First-principles data

With DFT (PBEsol), we obtain for an atomic Cl adsorbate on the (110)-oriented surface of ruthenium monoaluminide (RuAl) (Pm$\bar{3}$m, cubic) (step-site Cl bonded to 1 edge plus 1 terrace Ru neighbors, non-reconstructed (5 4 $\bar{1}$) slab, steps ∥ [1$\bar{1}$1], 10.9 Å terraces, 10.3 Å of step per adsorbate) (remark: not checked against measurements; on a coarse k-mesh; may be a saddle) an E − E(most stable step site) of 0.26 eV.